Calculated properties

| formula | symmetry | theory | calculated band-gap energy [eV] |
|---|---|---|---|
| SrAsO3 | C2/m, no. 12 | LAK | 1.10 |